Calculations on Sc$_{3}$NiZn$_{2}$ (No. 65) with PET-OMat-S (machine-learned potential) yield an E$_{f}$ of -0.42 eV atom⁻¹.
Calculations on La$_{5}$TlSe$_{4}$ (No. 87) with DFT-PBEsol yield an E$_{f}$ of -1.69 eV atom⁻¹.
With DFT-HSE06, we obtain for Ru$_{5}$Sn$_{7}$ (No. 107) an E$_{f}$ of -0.17 eV atom⁻¹.
With DFT-PBEsol, we obtain for NdTlMo$_{2}$O$_{8}$ (No. 126) an E$_{f}$ of -2.24 eV atom⁻¹.
With BEEF-vdW, we obtain for YSc$_{3}$Pt$_{4}$Ag$_{4}$ (No. 8) (remark: doubtful: it includes the strain energy of another functional's geometry) an E$_{f}$ of -0.74 eV atom⁻¹.
Calculations on YMoW3Cu3O12 (R-3) with DFT-HSE06 yield an E$_{f}$ of -1.71 eV atom⁻¹.
With DFT-PBEsol, we obtain for ZnMoF$_{6}$ (No. 148) an E$_{f}$ of -2.35 eV atom⁻¹.
Calculations on Hf$_{2}$Si (No. 189) with DFT-r2SCAN yield an E$_{f}$ of -0.71 eV atom⁻¹. Experiment gives Hf2Si (I4/mcm) a formation enthalpy of -190 kJ/mol (298 K).
Calculations on MgMnRhPt (No. 216) with DFT (LDA) (remark: doubtful: it includes the strain energy of another functional's geometry) yield an E$_{f}$ of -0.33 eV atom⁻¹.
Calculations on LaMo$_{2}$Si$_{2}$C (No. 123) with OFR2 yield an E$_{f}$ of -0.54 eV atom⁻¹.
Calculations on K$_{2}$Ir$_{2}$TeSe$_{3}$ (No. 8) with MACE-MPA-0 (machine-learned potential) yield an E$_{f}$ of -0.58 eV atom⁻¹.
With PET-MAD-S 1.6+D3(BJ) (machine-learned potential), we obtain for Ca$_{2}$CdSb$_{2}$ (No. 36) an E$_{f}$ of -0.98 eV atom⁻¹.
Calculations on Ag3TeSeS2F (Cm) with DFT (LDA) (remark: doubtful: it includes the strain energy of another functional's geometry) yield an E$_{f}$ of -0.27 eV atom⁻¹.
With DFT-HSE06, we obtain for Ru$_{3}$PtAl$_{4}$ (No. 166) (remark: doubtful: it includes the strain energy of another functional's geometry) an E$_{f}$ of -1.06 eV atom⁻¹.
With SCAN+rVV10, we obtain for Cd$_{5}$SSe$_{4}$ (No. 119) (remark: doubtful: it includes the strain energy of another functional's geometry) an E$_{f}$ of -0.69 eV atom⁻¹.
With SCAN, we obtain for LiFePb$_{2}$O$_{6}$ (No. 146) (remark: doubtful: it includes the strain energy of another functional's geometry) an E$_{f}$ of -1.34 eV atom⁻¹.
With DFT-HSE06, we obtain for PtPd$_{5}$Ag$_{4}$ (No. 123) (remark: doubtful: it includes the strain energy of another functional's geometry) an E$_{f}$ of -0.08 eV atom⁻¹.
With DFT-HSE06, we obtain for Co$_{3}$Pt$_{4}$Cu (No. 123) (remark: doubtful: it includes the strain energy of another functional's geometry) an E$_{f}$ of -0.40 eV atom⁻¹.
With DFT-HSE06, we obtain for IrCoGe$_{4}$ (No. 123) (remark: doubtful: it includes the strain energy of another functional's geometry) an E$_{f}$ of -0.11 eV atom⁻¹.
Calculations on LaYLu$_{2}$O$_{6}$ (No. 31) with MACE-MPA-0 (machine-learned potential) yield an E$_{f}$ of -3.73 eV atom⁻¹.
Calculations on MgLaPd$_{2}$ (No. 166) with DFT-PBEsol yield an E$_{f}$ of -0.70 eV atom⁻¹.
Calculations on an atomically thin sheet of TaMoS$_{2}$Se$_{2}$ (No. 26) (1 layer) with r²SCAN+rVV10 yield an E$_{f}$ of -0.92 eV atom⁻¹.
Calculations on La$_{3}$YNi$_{4}$O$_{10}$ (No. 6) with DFT-r2SCAN yield an E$_{f}$ of -2.54 eV atom⁻¹.
Calculations on FeCo$_{2}$Pt$_{5}$Ni$_{2}$ (No. 10) with DFT-HSE06 (remark: doubtful: it includes the strain energy of another functional's geometry) yield an E$_{f}$ of -0.41 eV atom⁻¹.